Computed values

## Ba₂CuIrO₆ (I4/m)
DFT (r2SCAN) results
mean phonon frequency (Ba): 108 cm-1
mean phonon frequency (Cu): 179 cm-1
mean phonon frequency (Ir): 193 cm-1
mean phonon frequency (O): 372 cm-1

## Pb(IO₃)₂ (Pbcn)
r²SCAN+rVV10 results
mean on site force constant (Pb): 86 N/m
mean on site force constant (I): 576 N/m
mean on site force constant (O): 194 N/m

## Sr₃SnSe₄ (Pmm2), conduction electrons
HSE06+SOC results
Seebeck coefficient at 900 K (doping 1e+18 per cm³): -488 μV/K
Seebeck coefficient at 900 K (doping 1e+19 per cm³): -298 μV/K
Seebeck coefficient at 900 K (doping 1e+20 per cm³): -120 μV/K

## TbMoO₄F (P2₁/c), at 600 kelvin
DFT (r2SCAN) results
median free path (heat carriers): 11 nm
median speed (heat carriers): 2.4 km/s
median lifetime (heat carriers): 3.5 ps